Calculated properties

amorphous SiO₂ surface carrying 4.1 × 10¹⁴ OH/cm², band of the symmetric C-H stretch of CH2 bonded to two C (one mode per cell) at the reacting site before the step O-H* + O-Ru(EtCp)* → (O)2Ru* + EtCpH (earlier: Ru(EtCp)(dmpd) binds at O-H and loses dmpd as Hdmpd; dmpd = 2,4-dimethylpentadienyl), 1.5 nm² per periodic cell by r2SCAN+rVV10 (remark: not checked against measurements; one small patch, and a learned potential made the glass) → surface-normal component of the infrared intensity per cell 4.6 km/mol